DFT results

When ordered Ga0.25Al0.75P (P-43m, No. 215) is calculated with DFT-r2SCAN, the electronic permittivity by r2SCAN is 7.83.